Calculated properties

DFT-PBEsol predicts that Ca at the Σ5 (210)[001] symmetric tilt grain boundary in bcc Mo (one solute atom per 0.89 nm²) (remark: the same calculation in r2SCAN missed its lab check) has a segregation energy from a substitutional site in bulk Mo (negative if bound) (most stable site) of -1.29 eV.